Computed values

## Br2INd (space group C2/m)
r²SCAN+rVV10 results
electron mass within layers: 0.91 m_e
electron density of states mass: 1.0 m_e
effective density of conduction states at 300 K: 2.5e+19 per cm³
distance to the next conduction band: 0.35 eV
hole mass: 1.1 m_e
hole mass within layers: 1.4 m_e